r²SCAN gives cobalt at a Σ5 coincidence-site-lattice symmetric tilt boundary in fcc Rh, (310) plane and [001] tilt axis (substitutional at Rh site, 4.38 solute atoms/nm²) (remark: the solute changed the boundary's structure) a nearest-neighbor Co-Rh distance (shortest) of 2.34 Å, a QTAIM (Bader) atomic charge of the Co solute of 0.46 e, a change in grain boundary normal expansion with respect to the clean boundary of -0.15 Å and a moment on the Co solute atom of 2.16 μ_B.